Calculated properties

With DFT (PBE), we obtain for Ge2PdRu (space group No. 4) (remark: doubtful) a N(E) within ~0.2 eV of EF of 0.174 states/eV per atom.

With DFT (PBE), we obtain for TaVCN (space group Pmm2) (at 4 GPa) a cell volume per atom of 10 A^3/atom.

Calculations on Cu5In3O4 (space group No. 12) with DFT (PBEsol) yield an a-axis lattice constant of 10.11 Å, a unit-cell parameter b of 5.798 Å, a unit-cell parameter c of 7.634 Å, a theoretical density of 6.278 g/cm3, an average nearest-neighbor distance of 1.974 Å and a conventional unit cell angle β of 120.9 degrees.

Calculations on ordered In0.5Al0.5N (space group No. 156) with DFT (PBE) (remark: doubtful: it includes the strain energy of another functional's geometry) yield a formation energy from the elements of -0.5 eV atom⁻¹.